formula  space group  theory  volume [Å³ per atom]
CuCd2GaSe4  Cm  PBE  26.2
Hg2SeTe  R3m  PBE  33.8